{"compound": "Te-I", "system": "using the r2SCAN-rVV10 relaxed structure", "method": "G0W0 from r2SCAN", "calculated bandgap energy [eV]": 0.51, "experiment": "band gap 0.32 eV (298 K)"}